Computed values

scalar-relativistic ωB97M-V gives an isolated pair of neutral K and Sb atoms (lowest electronic state found, spin-unrestricted) (remark: unlike r2SCAN's) a net number of unpaired spins (0.25 Å apart) of 2.
GGA-PBEsol predicts that the band of the Si-H stretch of SiH bonded to three Si (one mode per cell) at the reacting site after the step SiH2Cl2(g) → SiHCl2* + H* (at the two atoms of one dimer (bare Si and bare Si)) on clean Si(001)-2×1 (2.4 nm² cell) (remark: the product may have lower forms) has a harmonic wavenumber of 2094 cm-1.